At the r2SCAN ΔSCF on r2SCAN+rVV10 geometries level, a surface Cl atom (bonded to Al, and to Zr of the adsorbate; 0.1 Å below the adsorbate-free surface's top heavy atom) beside the adsorbed product of the step O-H* + Zr(NMe2)4 → O-Zr(NMe2)3* + HNMe2 on chlorinated α-Al2O3(0001), with 5.1 terminal Cl and 5.1 bridging OH per nm² (surface coverage 0.73 nm⁻²) (remark: its lab check passed, but had no case like this; the product may have lower forms) shows a BE(Cl 2p3/2) relative to E_vac of the surface prior to adsorption (single-line experimental calibration) of 206.83 eV.
According to PBEsol on r2SCAN geometries, a nickel atom occupying a niobium lattice site in Nb4N3 (space group I4/mmm) (lowest-energy inequivalent site) (remark: not checked against measurements) has a defect formation energy of dissolved Ni, chemical potentials fixed by bulk Ni and bulk Nb of 2.63 eV.
According to r2SCAN, a perfect crystal of C11b MoSi2 (minimal cell that admits no slip, under tension along the (101) plane normal at 0 K, no transverse strain or shear, positive stress means tension) has a tensile stress at 0% strain of 0.0 GPa, a tensile stress at 3% strain of 12.2 GPa, a tensile stress at 6% strain of 22.2 GPa, a tensile stress at 9% strain of 30.0 GPa, a tensile stress at 12% strain of 35.9 GPa and a tensile stress at 15% strain of 40.0 GPa.
At the PBEsol ΔSCF on r2SCAN+rVV10 geometries level, an O atom (in C5MoO5; bonded to C; one of 3 alike) of reacted Mo(CO)6 (split into C5MoO5 (on N and Si) and CO (on N and Si)) on bare β-Si3N4(0001) (coverage 0.67 per nm²) (remark: its lab check passed, but had no case like this; the surface is metastable, as it has a lower form; other products may be lower) shows a BE(O 1s) relative to E_vac of the surface prior to adsorption (single-line experimental calibration) of 538.28 eV.
According to r2SCAN, V_O near the a-SiO2/β-Ga2O3(-201) interface (1.2 Å into the β-Ga2O3 from interface 2, at a site bonded to 3 Ga + 1 Si) (remark: one site in one model; a metastable level in HSE06; the same calculation in HSE06 missed its lab check) has a Fermi-level position of the +1/0 charge-state crossover above the β-Ga2O3 VBM of 2.04 eV.
At the one-shot HSE06 on r2SCAN+rVV10 orbitals and geometries level, a free-standing (100) film of 6 cation layers cut from β (C2/m) Ga2O3 (indexed on a 12.2 × 3.0 × 5.8 Å cell, 2×1 cell, bare, doped with 2 N for O and 1 O vacancy per 35 Å² cell, dopants in the second cation layer) (remark: not checked against measurements) shows a N solution energy E_sol (NH3 as source, H2O as by-product) of 2.368 eV per N.
At the HSE06 level, C on Si's site next to Ti on Si's site in 4H-SiC (space group P63mc) (4H polytype, charge -1, spin 1/2, on the quasi-cubic site of Si and the quasi-cubic site of Si, about C1 symmetry, nucleus: Ti with 4 C at 2.05 to 2.10 Å, part of the defect and with the most spin) (remark: transition-metal guests' couplings missed their lab check; much of the isotropic part may be the PAW potential's error; the orbital term is left out, and may be large) shows a principal value of A(⁴⁷Ti) with the smallest magnitude of 1.40 MHz, a ⁴⁷Ti principal hyperfine coupling constant (intermediate in magnitude) of 33.4 MHz, a largest-magnitude principal value of the ⁴⁷Ti hyperfine tensor of 42.3 MHz and a core correction A1c to the isotropic ⁴⁷Ti HFCC of 45.4 MHz.
At the r2SCAN+rVV10 level, the band of the C-H stretch of CH bonded to two C and Hf (mixed with the O-H stretch of hydrogen-bonded OH bonded to Si; 11 modes per cell) at the reacting site after the step O-Hf(C5H5)2Cl* + H2O → O-Hf(C5H5)2(OH)* + HCl (earlier: HfCp2Cl2 binds at O-H and loses Cl as HCl) on α-cristobalite SiO2(101) with 4.9 single silanols per nm² (1.6 nm² cell) (remark: not checked against measurements; the product may have lower forms) shows an IR intensity per cell with the field normal to the surface of 240 km/mol.
According to ωB97M-V/SMD//B3LYP-D4, the aqueous cleavage of the In-P bond of In(OH)2(H2O)-PH2 (a cluster model of InP) by H2SO4 (3 further explicit waters, etchant at 1 mol/L, its parts already together, a path on which the metal first binds the new group) (remark: this method missed its lab check; includes the metal's uptake of water; the metal may hold too few waters) has an electronic energy of transition state 1 (H transfer) vs. separated reactants of -75.1 kJ/mol, an electronic energy of the first intermediate relative to the separated reactants (with the bond whole and no new group other than water on the metal) of -127.9 kJ/mol and a ΔEel(TS2, In–O formation) vs. separated reactants of -98.8 kJ/mol.
At the HSE06 ΔSCF on r2SCAN+rVV10 geometries level, a surface N atom (bonded to 3 Ga, and to Al of the adsorbate; 0.1 Å above the adsorbate-free surface's top heavy atom) beside intact adsorbed AlMe2(OiPr) on bare GaN(10-10) (coverage 1.01 per nm²) (remark: its lab check passed, but had no case like this; at best metastable, as a reacted form is lower) shows a BE(N 1s) relative to E_vac of the surface prior to adsorption (single-line experimental calibration) of 401.95 eV and a ΔBE(N 1s) vs. the substrate peak of 0.16 eV.
According to r2SCAN+rVV10, a top Al atom (originally bonded to 6 F) carrying 1 acnac (the surface has 1 F fewer; acnac = 4-iminopent-2-en-2-olate) on sixfold-coordinated site on the α-AlF3 (01-12) surface (surface unit cell of 1.92 nm²) has a Bader charge on Al of 2.66 e, a total Bader charge of the ligands of -0.78 e, an outward displacement Δz of the aluminum atom of -0.06 Å, a shortest Al–surface bond length of 1.79 Å and a number of bonds anchoring the aluminum atom to the surface that remain of 5.
At the ωB97M-V//r2SCAN+rVV10 level, the ligand transfer O* + POCl3 → O-POCl2* + Cl*, which hands Cl to a top Mo atom (originally bonded to 6 O) on adsorbate-free α-MoO3(010) (surface unit cell of 1.29 nm²) (remark: not checked against measurements; the slab may be too thin) shows a binding energy of the reactant on the surface before reaction (negative if bound) of -0.55 eV and an energy of reaction, separated reactants to product of 0.39 eV.
At the harmonic transition-state theory on RPBE//rev-vdW-DF2 level, the reaction MoO2Cl2* → MoO2Cl* + Cl* on Si-terminated Mo3Si(110) precovered with 7.4 Cl per nm² (1.35 nm² cell) (remark: the barrier may be too high, as the path starts above the reactants' lowest state; the layer rearranges into a higher form than its reference, and a lower one may exist; the saddle is mainly another motion than the bond's breaking; may be too fast, as any rise to the separated fragments isn't counted) shows a log10 of the reactive sticking probability at 300 °C, assuming no blocking by the layer of -35.5.
At the rev-vdW-DF2//r2SCAN+rVV10 level, B2H6 on Ge(100)-(2×1) where every dimer carries one OH on one atom and one H on the other, the OH always on the same side of the row (0.78 intact molecules per nm²) (remark: not checked against measurements) shows an E_slab+ads − E_slab − E_ads,free of -0.31 eV.
At the LC-ωPBE-D3(BJ)/SMD//B3LYP-D4 level, the aqueous In(OH)F(H2O)-NHIn(OH)2(H2O) + HCl reaction (In–N cleavage, InN cluster model) (3 additional explicit water molecules, 1 M preassociated etchant, incoming ligand binds to the metal first) (remark: this method missed its lab check; the metal has fewer neighbors than in many solids, so may react far more easily than its film; the metal may hold too few waters; ωB97M-V's barriers on metals are below measured ones; forms with a further bridge, which can be much lower, were left out) shows a per-bond log10 TST rate (rate in s⁻¹) for 1 M preassociated etchant at T = 25 °C of 1.1.
According to r2SCAN, interstitial O in Ti3SiC2 (space group P63/mmc) (most stable site, O takes a site of C and pushes that atom out, O next to 6 Ti, host C displaced off the lattice sites) (remark: rough, from a coarse k-mesh) has an Ω_rel of 4.8 Å³.
According to binary-encounter-Bethe (BEB) theory on Hartree-Fock orbitals with an ωB97M-V threshold, gaseous SbOBr3 (name: tribromooxoantimony) (remark: not checked against measurements) has a Maxwellian electron-impact ionization rate coefficient at Te = 2 eV of 3.3e-16 m³/s, a Maxwellian electron-impact ionization rate coefficient at Te = 3 eV of 3.1e-15 m³/s and a Maxwellian electron-impact ionization rate coefficient at Te = 5 eV of 2.1e-14 m³/s.
At the r2SCAN level, an O vacancy with added 2 F near the interface of SiO2 on Si(001) (model 2) (1.4 Å into the amorphous SiO2 from interface 1) (remark: one site in one model; shallow levels aren't counted) shows a charge state of lowest formation energy over the whole Si band gap of 0.00 e.
At the r2SCAN ΔSCF on r2SCAN+rVV10 geometries level, a surface In atom (bonded to 3 P, and to O of the adsorbate; 0.3 Å below the adsorbate-free surface's top heavy atom) beside reacted RuO4 (split into O3Ru (on In and P) and O (on In and P)) on bare InP(110) (coverage 0.68 per nm²) (remark: its lab check passed, but had no case like this; other products may be lower) shows a ΔBE(In 3d5/2) vs. the substrate peak of -0.12 eV, an In 3d5/2 core-level shift excluding final-state screening, relative to the same line of the substrate of -0.34 eV and a relaxation contribution to the In 3d5/2 chemical shift with respect to the substrate peak of 0.22 eV.
According to PBEsol on rescaled r2SCAN geometries, an additional O atom in a-Ni55W45 (single configuration, highest saddle point along the easiest infinite (percolating) pathway, Ni/W/W/W neighbours at 1.85/2.01/2.10/2.25 Å, no zero-point correction) (remark: not checked against measurements; the glass itself settled at a site, which makes this unsure; a cell of the glass isn't fully settled; the settled glass's own saddles weren't calculated, which makes the barrier unsure; a most stable site has a host atom moved to another place, and a lower one may have been missed; for H in metallic glasses such barriers are mostly above the measured ones; a learned potential made the glass) has an energy barrier to diffusion E_diff of 2.20 eV.
According to r2SCAN, an O atom (bonded to 2 In and 1 Ga; to 2 In and 2 Ga without the defect; 2.19 Å from the defect) at an O vacancy (charge +2; the missing O was bonded to 1 In and 2 Ga; nearest metals Ga at 2.0 Å, Ga at 2.1 Å, In at 2.2 Å, Ga at 3.3 Å and Ga at 3.5 Å) in amorphous In-Ga oxide (In:Ga = 1:2) (remark: not checked against measurements; a learned potential made the glass; without the cell's charged background, about 0.2 eV higher per unit of positive charge; with the core hole its sign may differ) has an initial-state O 1s core-level binding energy shift relative to the O average in the defect-free film of 0.75 eV and an O 1s BE shift (initial state only, same atom, defective minus pristine) of 0.84 eV.
At the RPBE//r2SCAN+rVV10 level, the etch step (*N)(*O)2Si(NH2) + HCl(g) → (*O)2SiCl(NH2) + *NH (HCl breaking the Si-N back bond) on amorphous Si2N2O with 1.7 NH2, 3.4 OH and 3.4 NH per nm² (at the Si that starts bonded to O at 1.63, O at 1.64, N at 1.71 and N at 1.72 Å, whose 1.72 Å bond breaks, 1.18 nm² cell) (remark: not checked against measurements; one patch of a glass that a learned potential made; one site of one small amorphous model; the surface is metastable, as it has a lower form) shows an energy of reaction from isolated reactants to product at the most favorable site sampled of 0.71 eV.
At the rev-vdW-DF2 level, a bilayer of WSiGeN4 (N-Si-N-W-N-Ge-N from the bottom) on MoSi2N4 in AbBcBbA BaAcAaB stacking (stacking listed bottom to top, anions in uppercase, layers strained to a common in-plane lattice constant) (remark: not checked against measurements) shows an Ev vs. top-surface vacuum level of -5.836 eV and a conduction band edge Ec relative to the vacuum level on the upper side of -4.495 eV.
According to optB86b-vdW on r2SCAN geometries, molybdenum diffusion by exchange with a vacancy in NbAl3 (space group I4/mmm) (from substitutional Mo on the Al sublattice plus an Al vacancy, the most stable pair having Mo on an Nb site) (remark: not checked against measurements; an upper bound; activation energies built on it missed their lab check) has an Em in the (001) plane of 1.55 eV, an upper bound on the migration barrier for three-dimensional diffusion of 1.85 eV and a peak energy of the highest impurity–vacancy exchange step, measured from the most strongly bound impurity–vacancy pair of 1.31 eV.
According to r2SCAN, a gadolinium atom occupying a tin lattice site in inverse spinel Zn2SnO4 (space group P4_122) has an unpaired electron count excluding 4f shells at charge +1 of 0.0, an unpaired electron count excluding 4f shells at charge 0 of 1 and an unpaired electron count excluding 4f shells at charge -1 of 0.0.
According to rev-vdW-DF2//r2SCAN+rVV10, the etch reaction 1/2 Cu2O(s) + HCl(g) + 2 CO(g) → CuCl(CO)2(g) + 0.5 H2O(g) of Cu2O(s) (space group Pn-3m) (remark: only r2SCAN+rVV10 has a lab check's verdict) has a net reaction energy per atom removed of -0.96 eV.
At the rev-vdW-DF2 level, the reaction CH3OH* → CH3* + OH* on Rh(211) precovered with 1.7 hfac per nm² (1.78 nm² cell, hfac: hexafluoroacetylacetonate) (remark: the layer has a lower arrangement that the search missed; the search may have missed a lower arrangement of the layer) shows a breaking C-O bond distance at the TS of 1.92 Å, an absolute value of the transition-state imaginary frequency, frozen slab of 562 cm⁻¹, a net adsorbate charge at the transition state from Bader analysis of -0.03 e and a ZPE difference between transition state and initial state of -0.13 eV.
At the HSE06 level, a niobium atom occupying a gallium lattice site in GaAl7N8 (space group Cm) (chemically ordered alloy) shows a minimum Nb–N interatomic distance in charge state +2 of 1.93 Å, a magnitude of the Nb displacement from its lattice site for defect charge +2 of 0.05 Å, a minimum Nb–N interatomic distance in charge state +1 of 1.96 Å, a magnitude of the Nb displacement from its lattice site for defect charge +1 of 0.16 Å, a minimum Nb–N interatomic distance in charge state 0 of 2.04 Å and a magnitude of the Nb displacement from its lattice site for defect charge 0 of 0.27 Å.
At the harmonic transition-state theory on r2SCAN+rVV10//rev-vdW-DF2 level, loss of CH3 from adsorbed Ti(CH3)Cl, giving TiCl* and CH3*, on Al-terminated Al3Ti(110) already carrying 5.7 Al(CH3) per nm² (1.4 nm² surface supercell) (remark: the same calculation in rev-vdW-DF2 missed its lab check on clean surfaces' barriers; the layer has a lower arrangement that the search missed; the saddle has no imaginary mode on a rigid slab; the search may have missed a lower arrangement of the layer) shows a log10(kf/s⁻¹) at 200 °C of 4.9, a log10(kf/s⁻¹) at 300 °C of 6.3 and a log10(kf/s⁻¹) at 400 °C of 7.3.
At the r2SCAN level, an O vacancy with added H near the interface of Al2O3 on 4H-SiC(0001) (0.8 Å into the amorphous Al2O3 from interface 1, the Si face, (0001), of 4H-SiC against Al2O3) (remark: one site in one model; one charge is only metastable; the glass itself may hold the carrier; the same calculation in HSE06 missed its lab check) shows a +1/0 trap level above the valence band edge of 4H-SiC of 2.87 eV.
According to HSE06 on r2SCAN geometries, a Ga atom (bonded to 5 O; 3.95 Å from the defect) at interstitial H (charge -1; as a hydroxyl; nearest metals Zn at 2.4 Å, Ga at 2.5 Å, Ga at 2.6 Å, Zn at 2.7 Å and Ga at 3.0 Å) in amorphous Ga-Zn-O with Ga:Zn = 1:1 (remark: such values missed their lab check; a learned potential made the glass; metals trap two of the electrons; includes a lasting rearrangement of the glass) has a nuclear quadrupole coupling constant C_Q of ⁷¹Ga of -17.9 MHz.
At the r2SCAN molecular dynamics level, the recoil ejection of CuH from the surface of initially bare Cu(111), then modified (added H: 1.5 per nm²) (kick along the outward normal to the group CuH as a whole with ligands that it shared with its neighbours, which has 9 Cu-Cu and 2 H-Cu bonds to the surface and whose Cu lies 0.96 Å below the highest atom, 0.66 nm² cell at 0 K, one trajectory after a recoil of 4.856 eV) shows a spin magnetic moment within the atom-centered spheres of the CuH at 145.28 fs into the trajectory of 0.00 μB and a spin magnetic moment within the atom-centered spheres of the CuH at 192.39 fs into the trajectory of 0.00 μB.